Computed values

Task: estimate the rev-vdW-DF2 result for the reaction Ti(N(CH3)2)2Cl2* + SiCl3* → Ti(N(CH3)2)2Cl* + SiCl4* on Si-terminated C49-TiSi2(021) (axes a < c < b) (remark: further bonds break past the saddle).
Answer: transition-state Ti–Cl bond length for the bond being broken 3.20 angstrom, Cl···Si distance in the TS geometry (bond making) 2.33 angstrom, magnitude of the imaginary vibrational wavenumber at the saddle point, slab kept rigid 41 1/cm, Bader charge on the adsorbate in the transition state (net) -1.00 e and change in forward activation energy on including zero-point energy -0.04 eV